r2SCAN+rVV10 gives SiMe3(NEt2) adsorbed on bare monoclinic WO3(001) (non-dissociative adsorption, θ = 0.92 nm⁻²) (remark: the gap nearly closes, so it's sensitive to the cell and method; at best metastable, as a reacted form is lower in r2SCAN+rVV10) a shortest adsorbate-surface H(ads)···W(surf) contact (non-bonded) of 2.74 Å, a largest Δd(Si-N) on adsorption of 0.026 Å and a largest Δd(Si-C) on adsorption of 0.013 Å.